Calculated properties

Within PBEsol on HSE06 geometries, a missing germanium atom (V_{Ge}) in tetragonal GeO₂ (charge -2, spin 1, about Ci symmetry, nucleus: Ge with 6 O at 1.87 to 1.94 Å, 3.27 Å from the atom with the most spin, mean of 2 alike) (remark: the isotropic part lacks core polarization) is found to have an isotropic ⁷³Ge hyperfine coupling a of 0.86 MHz and an axial ⁷³Ge hyperfine coupling b (A∥ = a + 2b) of -0.03 MHz.
A germanium–silicon divacancy (V_{Ge}–V_{Si}) in zincblende SiGe (an ordered alloy, charge -1, spin 1/2, about C1 symmetry, nucleus: Ge with 3 Si at 2.39 to 2.41 Å, with the most spin) was studied in HSE06 (remark: the ground state is unsure; sensitive to the k-mesh; rough, as it's sensitive to the k-mesh; the isotropic part lacks core polarization), where its isotropic ⁷³Ge hyperfine coupling a equals -136 MHz and its axial ⁷³Ge hyperfine coupling b (A∥ = a + 2b) equals -17.4 MHz.